Computed values

* ZrTaNb4N6 (P3m1), at a pressure of 5 GPa: DFT (PBE) change in cell volume -1.605 %
* Ni2Ge (P63/mmc), at 3 GPa: DFT (PBEsol) change in cell volume -1.441 %
* ordered PdTe0.5Se0.5 (P-6m2), at a pressure of 3 GPa: DFT (PBEsol) change in cell volume -3.706 %
* NiAg2Cu4 (I4mm), at a pressure of 4 GPa: DFT (PBEsol) change in cell volume -2.425 %